Calculated properties

Compound, Case, Functional, Remark, Hf 4f7/2 CLS (reference: Hf coordinated to 3 N and 5 C in a free CpHf(NMe2)3 molecule) [eV]
surface-fluorinated monoclinic HfO2(001) bearing 7.6 bridging fluorine atoms per square nanometer, "Hf atom (bonded to 3 N and 5 C, and to O and F of the surface) of intact adsorbed HfCp(NMe2)3, coverage 0.95 × 10¹⁴ cm⁻²", PBEsol ΔSCF on r2SCAN+rVV10 geometries, "not checked against measurements; one of several forms of this termination; the surface is metastable, as it has a lower form; less sure for a transition metal in a compound", 1.54